With SevenNet-l3i5 (machine-learned potential), we obtain for NaHZnP₂O₇ [P1̄] (uniaxial strain ε = +1.5% along [100]) an E_strain of 0.440 meV/atom and a uniaxial stress σ (positive in tension) of 0.795 GPa.
With EAM (force field), we obtain for Co₂PtPd₂Ni₃ [Pmm2] ([001], [100] shear strain component = +1.5%) an E_strain of 0.778 meV/atom and a tangential stress of 1.338 GPa.
With SevenNet-0 (machine-learned potential), we obtain for AgCuAl₂ [P6̄m2] (biaxially strained by +1% in the (101̄0) plane) an E_strain of 0.904 meV/atom and a mean biaxial stress (tension positive) of 0.934 GPa.
Calculations on Au₇Cu [C2/m] (biaxially strained by +3% in the (100) plane) with EAM (force field) yield an E_strain of 12.27 meV/atom and a mean biaxial stress (tension positive) of 4.344 GPa.
Calculations on Sr₂ZrTiO₆ [Fm3̄m] ([001] axis strained by -3%, remaining dimensions unchanged) with MACE-MPA-0 (machine-learned potential) yield an E_strain of 12.82 meV/atom and a uniaxial stress σ (positive in tension) of -10.77 GPa.
Calculations on AuAg2In3 [Amm2] (+1% uniaxial strain along [100]) with SevenNet-0 (machine-learned potential) yield an E_strain of 0.287 meV/atom and a uniaxial stress σ (positive in tension) of 0.438 GPa.
With PET-OMat-S (machine-learned potential), we obtain for CrTiHfN3 [Imm2] (-1% biaxial strain in the (001) plane) an E_strain of 2.900 meV/atom and a mean biaxial stress (tension positive) of -4.869 GPa.
Calculations on Pd3Rh3SbBi5 [Cm] (-1.2% uniaxial strain along [010]) with MACE-MPA-0 (machine-learned potential) yield an E_strain of 0.631 meV/atom and a uniaxial stress σ (positive in tension) of -0.752 GPa.
With GGA-PBEsol, we obtain for CuBiOTe [P4/nmm] (+2% biaxial strain in the (100) plane, other dimensions held) an E_strain of 7.250 meV/atom and a mean biaxial stress (tension positive) of 3.047 GPa.
With MACE-MPA-0 (machine-learned potential), we obtain for Ta₃V₃B₈ [Cm] ((001) plane strained biaxially by -3.6%, remaining dimensions unchanged) an E_strain of 68.95 meV/atom and a mean biaxial stress (tension positive) of -34.86 GPa.
With PET-OMAD-S (machine-learned potential), we obtain for WMo [C2/m] (uniaxial strain ε = +0.5% along [010]) an E_strain of 0.305 meV/atom and a uniaxial stress σ (positive in tension) of 1.313 GPa.
Calculations on wurtzite MgTe [P6₃mc] ((0001) plane strained biaxially by +1%, remaining dimensions unchanged) with PET-OMat-S (machine-learned potential) yield an E_strain of 1.662 meV/atom and a mean biaxial stress (tension positive) of 0.758 GPa.
Calculations on K₂PdCl₄ [P4/mmm] (biaxially strained by +1.5% in the (001) plane) with rev-vdW-DF2 yield an E_strain of 1.358 meV/atom and a mean biaxial stress (tension positive) of 0.495 GPa.
Calculations on rhombohedral BaTiO₃ (biaxially strained by -0.8% in the (0001) plane) with optB86b-vdW+U (remark: doubtful) yield an E_strain of 2.307 meV/atom and a mean biaxial stress (tension positive) of -3.219 GPa.
With SevenNet-0+D3(BJ) (machine-learned potential), we obtain for Sn₂HfGeSi₂N₈ [Cm] ([001] axis strained by +1.6%, remaining dimensions unchanged) an E_strain of 3.041 meV/atom and a uniaxial stress σ (positive in tension) of 5.391 GPa.
Calculations on pyrochlore Ir₂Pb₂O₇ (biaxially strained by +2% in the (111) plane) with GGA-PBEsol yield an E_strain of 10.04 meV/atom and a mean biaxial stress (tension positive) of 6.728 GPa.
Calculations on Sn₃Pb₃Si₂ [P3m1] (uniaxial strain ε = -1% along [11̄00]) with MACE-MPA-0 (machine-learned potential) yield an E_strain of 0.407 meV/atom and a uniaxial stress σ (positive in tension) of -0.388 GPa.
Calculations on BaSrTi₂O₆ [P4mm] (biaxially strained by -1.6% in the (001) plane) with GGA-PBE yield an E_strain of 5.141 meV/atom and a mean biaxial stress (tension positive) of -3.780 GPa.
Calculations on SnOS [P2₁3] (uniaxial strain ε = +3% along [110]) with r²SCAN (remark: doubtful: it includes the strain energy of another functional's geometry) yield an E_strain of 4.070 meV/atom.
Calculations on a nanosheet of WAsBr (strained +1% along both in-plane axes) with GGA-PBEsol yield an E_strain of 2.158 meV/atom and a mean in-plane stress (σxx + σyy)/2 (negative in compression) of 1.175 N/m.
With GGA-PBE, we obtain for HT-LiCoO₂ (biaxially strained by +3% in the (0001) plane) an E_strain of 17.21 meV/atom and a mean biaxial stress (tension positive) of 11.14 GPa.
With PET-OMAD-S (machine-learned potential), we obtain for PdSe [P6₃/mmc] (uniaxial strain ε = +1% along [0001]) an E_strain of 0.524 meV/atom and a uniaxial stress σ (positive in tension) of 0.912 GPa.
Calculations on SnSi3C4 [P3m1] (+3% biaxial strain in the (0001) plane) with vdW-DF-cx yield an E_strain of 30.64 meV/atom and a mean biaxial stress (tension positive) of 12.79 GPa.
Calculations on SrSnO₃ [Imma] (uniaxial strain ε = +2.4% along [100]) with PET-OMat-S (machine-learned potential) yield an E_strain of 4.952 meV/atom and a uniaxial stress σ (positive in tension) of 4.763 GPa.
Calculations on 24R-SiC [R3m] (+1.2% uniaxial strain along [1-100]) with non-SCC DFTB (tight binding) yield an E_strain of 2.011 meV/atom and a uniaxial stress σ (positive in tension) of 4.990 GPa.
Calculations on SrCuSb [P6₃/mmc] (uniaxial strain ε = +1% along [0001]) with r²SCAN yield an E_strain of 0.500 meV/atom and a uniaxial stress σ (positive in tension) of 0.634 GPa.
With PET-OMat-S (machine-learned potential), we obtain for InGaP₂ [P3m1] ([11̄00], [112̄0] shear strain component = +5.4%) an E_strain of 7.463 meV/atom and a tangential stress of 1.937 GPa.
With GGA-PBEsol, we obtain for rock-salt TaC [Fm3̄m] (uniaxial strain ε = +3% along [001]) (remark: doubtful) an E_strain of 22.23 meV/atom.
With rev-vdW-DF2, we obtain for SnGe₄S₃Te₂ [R3m] (uniaxial strain ε = -1.5% along [11̄00]) an E_strain of 1.059 meV/atom and a uniaxial stress σ (positive in tension) of -0.946 GPa.
Calculations on C16 Zr₂Ni [I4/mcm] (biaxially strained by +3% in the (100) plane) with CHGNet 0.3.0 (machine-learned potential) yield an E_strain of 4.597 meV/atom and a mean biaxial stress (tension positive) of 1.404 GPa.
Calculations on TiSnO4 [Pnc2] (-2.4% uniaxial strain along [010], other dimensions held) with GGA-PBE yield an E_strain of 5.965 meV/atom and a uniaxial stress σ (positive in tension) of -6.506 GPa.
With SevenNet-l3i5 (machine-learned potential), we obtain for a nanosheet of MnNiP₂S₆ (uniaxial ε = -1% along the shortest lattice translation) an E_strain of 0.455 meV/atom and a uniaxial membrane stress (negative in compression) of -0.484 N/m.